Computed values

Calculations on K2HgF4 [I4/mmm] with DFT (PBEsol) yield a lowest optical phonon at the zone centre (negative if imaginary) of -66.04 cm⁻¹, a mean electronic relative permittivity of 2.483, a long-wavelength refractive index (mean over directions) of 1.576 and a birefringence (extraordinary less ordinary index) of -0.074.

With DFT (PBE), we obtain for GaAlNP [R3m] (at 5 GPa) a lowest optical phonon at the zone centre (negative if imaginary) of 115.4 cm⁻¹.

With DFT (PBEsol), we obtain for PdTe2 (palladium ditelluride) [Pa-3] (at 1 GPa) a lowest optical phonon at the zone centre (negative if imaginary) of 52.95 cm⁻¹.

With MACE-MPA-0 (machine-learned potential), we obtain for SrSn2Si2 [P-3m1] a lowest optical phonon at the zone centre (negative if imaginary) of 67.76 cm⁻¹.

Calculations on L10 TiGa [P4/mmm] with DFT-LDA yield a lowest optical phonon at the zone centre (negative if imaginary) of 201.6 cm⁻¹.

Calculations on CaTaVO6 [F-43m] with MACE-MPA-0+D3(BJ) (machine-learned potential) yield a lowest optical phonon at the zone centre (negative if imaginary) of -149.1 cm⁻¹.

With PET-MAD-S 1.6+D3(BJ) (machine-learned potential), we obtain for 1T-hafnium(IV) selenide [P-3m1] (+2.25% shear strain between [11-20] and [0001]) a lowest optical phonon at the zone centre (negative if imaginary) of 110.0 cm⁻¹.

With DFT (PBE), we obtain for delafossite copper indium oxide (+0.75% biaxial strain in the (11-20) plane) a lowest optical phonon at the zone centre (negative if imaginary) of 116.9 cm⁻¹.

Calculations on B2 ScRu [Pm-3m] (-1.5% uniaxial strain along [110]) with DFT (PBE) yield a lowest optical phonon at the zone centre (negative if imaginary) of 204.8 cm⁻¹.

Calculations on Pb2HgB2O6 [R-3m] with MACE-MPA-0 (machine-learned potential) yield a lowest optical phonon at the zone centre (negative if imaginary) of -76.23 cm⁻¹.

Calculations on AlGaSe2Te [R3m] with PBE+D3(BJ) yield a lowest optical phonon at the zone centre (negative if imaginary) of -56.87 cm⁻¹.

With PET-OMAD-S (machine-learned potential), we obtain for Ta4NbC5 [C2/m] a lowest optical phonon at the zone centre (negative if imaginary) of 87.43 cm⁻¹.

Calculations on InGaN2 [P-4m2] (-3% biaxial strain in the (001) plane) with DFT (PBEsol) yield a lowest optical phonon at the zone centre (negative if imaginary) of 138.5 cm⁻¹.

Calculations on Sn2GeSi [P-4m2] with PBE+D3 yield a lowest optical phonon at the zone centre (negative if imaginary) of 57.59 cm⁻¹.

With DFT (PBEsol), we obtain for Ge5Si3 [P3m1] (+1.2% uniaxial strain along [1-100]) a lowest optical phonon at the zone centre (negative if imaginary) of 50.30 cm⁻¹.

Calculations on a 2D form of HfS2 (hafnium(IV) sulfide) (-1.5% biaxial strain in its plane) with r2SCAN meta-GGA yield a lowest optical phonon at the zone centre (negative if imaginary) of 159.7 cm⁻¹.